TASK gives BaZrV2O8 in P-3m1 a theoretical energy gap of 3.86 eV. PBEsol+U predicts that layered lithium chromium oxide (+1.6% uniaxial strain parallel to [0001]) (remark: not the ground state) has a theoretical energy gap of 2.45 eV. PBEsol predicts that K2MgCl2I2 in #139 (at 1.5 GPa) has a theoretical energy gap of 3.78 eV. HSE06 gives dihafnium silicide (Hf2Si) in #140 (+1.5% uniaxial strain parallel to [100]) a theoretical energy gap of 0.00 eV.